Simulation summary

Measurements on unstrained MgTe (β, wurtzite, P63mc) find a band gap of 3.49 eV (direct). wurtzite MgTe ((0001) biaxial strain, ε = -2.4%) was studied in WC, where its calculated bandgap energy equals 2.3 eV.
Cd$_3$STe$_2$ (space group Cm) was studied in AM05, where its calculated bandgap energy equals 0.3 eV.